Computed values

crystal	symmetry	functional	calculated min. direct gap minus E_g (TASK mGGA) [eV]
Ba3Ag2S4	C2/m	TASK	0.00